Simulation summary

At the PET-OMat-S (machine-learned potential) level, tetragonal barium iron niobate (Ba2FeNbO6) (No. 139) shows a total energy minus that of the P4/mmm configuration in which 33% of pairs are unlike of -30.66 meV atom⁻¹. According to GGA-PBE, tetragonal BaSrHf2O6 (No. 123) (ordered, space group P4/mmm, 67% unlike pairs) (remark: doubtful: it includes the strain energy of another functional's geometry) has a total energy minus that of the P4/mmm configuration in which 33% of pairs are unlike of 2.391 meV atom⁻¹. According to rigid-ion Morse (force field), tetragonal BST50 (BaSrTi2O6) (No. 123) (ordered, space group P4/mmm, 67% unlike pairs) has a total energy minus that of the P4/mmm configuration in which 33% of pairs are unlike of 2.659 meV atom⁻¹. At the MACE-MPA-0 (machine-learned potential) level, orthorhombic Hf2VRh (No. 65) shows a total energy minus that of the P4/mmm configuration in which 33% of pairs are unlike of 6.960 meV atom⁻¹. According to HSEsol, tetragonal ScBa2BiO6 (No. 123) (ordered, space group P4/mmm, 67% unlike pairs) (remark: doubtful: it includes the strain energy of another functional's geometry) has a total energy minus that of the P4/mmm configuration in which 33% of pairs are unlike of -24.16 meV atom⁻¹.